First-principles data

[r2SCAN+rVV10] magnesium titanium trioxide (MgTiO3) (P-1): theoretical smallest direct gap = 4.045 eV; vs observed: MgTiO3 (R-3): band gap = 3.7 eV (298 K)